According to PET-OMat-S (machine-learned potential), Ta2W4Ru (space group R-3m) has a bulk modulus of 264 GPa. At the DFT (PBEsol) level, Nb2Se5 (niobium selenide) (space group C2/c, No. 15) shows a bulk modulus of 47 GPa. At the SevenNet-l3i5 (machine-learned potential) level, SrLaAg2Si2 (strontium lanthanum silver silicide) (space group P-3m1, No. 164) shows a bulk modulus of 54 GPa. According to DFT (PBEsol), La2InGe (lanthanum indium germanide) (space group P4/mmm, No. 123) has a bulk modulus of 61 GPa. At the SevenNet-l3i5 (machine-learned potential) level, YCoSi (yttrium cobalt silicide) (space group P4/nmm, No. 129) shows a bulk modulus of 88 GPa. At the MACE-MPA-0 (machine-learned potential) level, Hf3Co6AlIn2 intermetallic (space group Immm, No. 71) shows a bulk modulus of 168 GPa. According to DFT (PBEsol), In2B2P3As (space group P-4m2, No. 115) has a bulk modulus of 96 GPa. At the PET-OMat-S (machine-learned potential) level, V2Ni intermetallic (space group Fmmm, No. 69) shows a bulk modulus of 188 GPa. According to PET-OMat-S (machine-learned potential), TiAgIn intermetallic (space group P63/mmc, No. 194) has a bulk modulus of 88 GPa. According to HSE06+D3(BJ), NbSn3S8 (niobium tin sulfide) (space group P-3m1, No. 164) has a bulk modulus of 45 GPa. According to MACE-MPA-0 (machine-learned potential), W6IrNi intermetallic (space group Pm-3, No. 200) has a bulk modulus of 326 GPa. At the DFT (PBEsol) level, V3MoSi2 (vanadium molybdenum silicide) (space group Fmm2, No. 42) shows a bulk modulus of 215 GPa. According to DFT (PBEsol), ZrV2B2 (space group I4/mmm) has a bulk modulus of 223 GPa. According to PET-OMAD-S (machine-learned potential), ordered AlP0.5Sb0.5 (space group R-3m, No. 166) has a bulk modulus of 80 GPa. According to DFT (PBEsol), In3Ga3Sb5As (space group P3m1, No. 156) has a bulk modulus of 48 GPa. According to PBEsol0, BaMgPO4F (space group C2/c, No. 15) has a bulk modulus of 94 GPa. According to PET-OMat-S+D3(BJ) (machine-learned potential), In2Te2BrI (space group Cm) has a bulk modulus of 13 GPa. According to DFT (PBEsol), La4N2O3 (space group C2/m, No. 12) has a bulk modulus of 93 GPa. According to MACE-MPA-0 (machine-learned potential), TiRhCu intermetallic (space group I4mm, No. 107) (remark: doubtful: the cell is unstable against strain in DFT) has a bulk modulus of 163 GPa. At the PET-OMAD-S (machine-learned potential) level, Cu4SnTe4 (space group I-42m) shows a bulk modulus of 53 GPa. At the PET-OMAD-S (machine-learned potential) level, V3WRu2 intermetallic (space group P4/mmm, No. 123) shows a bulk modulus of 247 GPa. According to DFT (PBEsol), BaMg2PtSi (space group I4mm) has a bulk modulus of 59 GPa. At the HISS level, KBiIn2I5Cl (space group P1, No. 1) shows a bulk modulus of 10 GPa. At the HSE06 hybrid DFT level, ZrV3P2 (zirconium vanadium phosphide) (space group I4mm, No. 107) shows a bulk modulus of 198 GPa. At the PET-MAD-S 1.6 (machine-learned potential) level, NbWC (space group P3m1) shows a bulk modulus of 261 GPa. According to PET-MAD-S 1.6+D3(BJ) (machine-learned potential), SrSnF6 (strontium tin fluoride) (space group R-3m, No. 166) has a bulk modulus of 66 GPa. According to PET-MAD-S 1.6 (machine-learned potential), Ta3Al2Si4 (tantalum aluminum silicide) (space group C2, No. 5) has a bulk modulus of 153 GPa. According to PET-OMat-S (machine-learned potential), TiRhPtIn intermetallic (space group I-4m2, No. 119) has a bulk modulus of 169 GPa. At the DFT (PBEsol) level, Sr2HfSe4 (space group I4/mmm) shows a bulk modulus of 55 GPa. At the MACE-MPA-0+D3(BJ) (machine-learned potential) level, BaAgBiSeS2 (space group Pm, No. 6) shows a bulk modulus of 43 GPa. At the MACE-MPA-0 (machine-learned potential) level, Ni7Zn intermetallic (space group Fm-3m, No. 225) shows a bulk modulus of 189 GPa. At the PET-MAD-S 1.6+D3(BJ) (machine-learned potential) level, HgZn5Se6 (mercury zinc selenide) (space group P3m1, No. 156) shows a bulk modulus of 60 GPa.